r2SCAN+rVV10 predicts that C₁₀H₈Cl₂CoN₂ in P1̄ has a calculated direct band gap of 1.62 eV.